Calculated properties

## hexagonal Mn3Ge in P63/mmc, +0.8% biaxial strain in the (0001) plane
LDA (VWN) results
net magnetization: 2.1 μ_B/atom
experiment: unstrained Mn3Ge (D0_22, I4/mmm): saturation moment per atom 0.23 μB (298 K, composition Mn3.4Ge)

## ScAlWO6 in P-31c, #163
r²SCAN results
calculated min. direct gap: 3.233 eV